Q: What does DD-RSH-CAM give for Pd on Al's site in InAlP2 (P-4m2)?
A: The shortest Pd–P separation, defect charge +1 is 2.32 Å, the off-center distance of the Pd dopant, charge state +1 is 0.27 Å, the shortest Pd–P separation, defect charge 0 is 2.33 Å, the off-center distance of the Pd dopant, charge state 0 is 0.26 Å, the shortest Pd–P separation, defect charge -1 is 2.38 Å and the off-center distance of the Pd dopant, charge state -1 is 0.01 Å.